Calculated properties

[r2SCAN+rVV10] clean AlN(0001)-2×2 with Al adatoms, neutral Sb atom on N's site, 1.00 nm² cell (remark: this method missed its lab check; includes a rearrangement of the surface): segregation energy from the sixth atomic layer to the second atomic layer (negative if favourable) = -8.15 eV, segregation energy from the sixth atomic layer to the fourth atomic layer (negative if favourable) = -1.12 eV